## TaNbPd₂ (space group P4mm, #99)
PBEsol results
lowest optical phonon frequency at Γ (imaginary shown as negative): 132.2 cm^-1

## Ca₂PtAu (space group Amm2, #38)
PBEsol results
volume per atom: 23.2 Å3/atom

## Ti4GaB2S (space group P-6m2)
MACE-MPA-0 (machine-learned potential) results
remark: without LO-TO splitting
maximum zone-center phonon frequency (no LO-TO splitting): 421 cm^-1

## PtNiCuAl₃ (space group P3m1, #156), +1.2% uniaxial strain along [1-100]
r2SCAN+rVV10 results
calculated E_gap: 0.00 eV

## InAl5N4As2 (space group R3)
LDA results
one-third of the trace of the high-frequency dielectric tensor: 7.199
orientationally averaged refractive index in the long-wavelength limit: 2.683
lowest optical phonon frequency at Γ (imaginary shown as negative): 102.3 cm^-1

## AlP (space group P4₂/mnm, #136), +3% biaxial strain in the (100) plane
LDA results
remark: without LO-TO splitting
maximum zone-center phonon frequency (no LO-TO splitting): 442 cm^-1

## CsK₂BiF₆ (space group R3, #146)
r2SCAN+D3(BJ)-ATM results
static εr: 6.5

## NbPd₂Al (space group P4/mmm, #123), at 6 GPa
PBEsol results
N(E) within ~0.2 eV of EF: 0.572 states/eV per atom
average Fermi velocity: 4.813 10⁵ m/s

## Hg2MgZn3S6 (space group Cm), +6.75% shear strain between [001] and [010]
HSE06 results
lowest optical phonon frequency at Γ (imaginary shown as negative): 26.78 cm^-1

## Zn₇Sn₃ (space group C2/m, #12)
PET-OMat-S (machine-learned potential) results
volume per atom: 20.0 Å3/atom

## NbVRu (space group Cm, #8)
HSE06 results
volume per atom: 14.7 Å3/atom

## TiIrCuGa (space group F-43m, #216)
RPA@r2SCAN results
enthalpy of formation: -0.53 eV/atom